Within r2SCAN+rVV10, Sn(NMe2)4 adsorbed on fluorinated rutile SnO2(110), with 4.7 terminal F and 4.7 bridging F per nm² (undissociated, 0.78 molecules/nm²) (remark: the gap nearly closes, so it's sensitive to the cell and method; at best metastable, as a reacted form is lower in r2SCAN+rVV10) is found to have a nonlocal dispersion component of E_ads of -0.76 eV.
Within r2SCAN+rVV10, SiH2(NEt2)2 adsorbed on bare Ti(0001) (coverage 0.64 per nm², reacted: split into SiC8H20N2 (on Ti) and 2 × H (on Ti), 1 Si-H and 1 C-H bonds opened) (remark: the slab's magnetism is unchecked; the slab's magnetism is probably much exaggerated) is found to have a nonlocal dispersion component of E_ads of -0.85 eV.
Within r2SCAN+rVV10, Cl2 adsorbed on bare TiN(111), ending in Ti (coverage 1.08 per nm², reacted: split into 2 × Cl (on Ti), 1 Cl-Cl bond opened) (remark: the slab's magnetism is unchecked; the slab's magnetism is probably much exaggerated) is found to have a nonlocal dispersion component of E_ads of -0.29 eV.